DFT results

Hg1 Mg3 Se3 Te1 (P3m1, trigonal) by r2SCAN+D3(BJ)-ATM -> computed electronic band gap 1.02 eV
Ga2NP (P3m1), +1.2% biaxial strain in the (10-10) plane by LDA -> computed electronic band gap 0.00 eV
Hf1 Mo1 Pd1 Ti1 (F-43m, cubic), lattice fixed to that of HfTiMoCu by r2SCAN+rVV10 -> computed electronic band gap 0.00 eV
Cd2 Hg1 Te4 Zn1 (Pmm2, orthorhombic) by HSE06 -> computed electronic band gap 1.13 eV